First-principles data

1. O5VW (No. 107), at the lattice parameters of SnWO5: LDA density of states within about 0.2 eV of the Fermi level 0.386 states/eV per atom, largest spin moment on one atom 0.000 μB
2. AgCl8CuSc2 (No. 81), ε_biax = +3% in the (110) plane: PBEsol volume 28.4 Å³/atom
3. GaAsP2Se6 (P21), -2% biaxial strain in the (100) plane: PBEsol volume 23.0 Å³/atom
4. WSe3 (P-421m): r²SCAN electron effective mass 1.68 m_e